Computed values

Calculations on an ordered monolayer of the amine C4H11N (R-NH2 → RNH2*, R = butyl) on bare RuO2(110) (3.4 molecules per nm², 2 per cell) with rev-vdW-DF2 (remark: this kind of calculation missed its lab check; r2SCAN+rVV10's magnetism here may be an artefact; such tilts were far too large; without spin, though the layer may be magnetic) yield a mean θ_tilt (tail axis to surface normal) of 52.5 degrees.

Calculations on an ordered monolayer of the amine C18H39N (R-NH2 → RNH2*, R = octadecyl) on clean GaN(10-10) surface (4.06 molecules/nm², 2 per cell) with rev-vdW-DF2 (remark: this kind of calculation missed its lab check; such tilts were far too large; protons moved, so the layer isn't quite the equation's product) yield a mean θ_tilt (tail axis to surface normal) of 45 degrees.